First-principles data

Within HSE06, an oxygen–sulfur defect pair (ON–SN) in boron nitride (BN) (F-43m) (charge +1, spin 1/2, about Cs symmetry, nucleus: B with 2 N at 1.47 Å and 1 S at 1.70 Å, with the most spin) (remark: this charge is never the stable one; in a test radical the isotropic part was over 25% off the all-electron value) is found to have a boron-11 hyperfine tensor eigenvalue closest to zero of 21.0 MHz, an intermediate-magnitude principal value of the ¹¹B hyperfine tensor of 24.0 MHz, a ¹¹B hyperfine tensor eigenvalue of largest magnitude of 137 MHz and a core polarisation term of the ¹¹B isotropic HFCC of -59.1 MHz.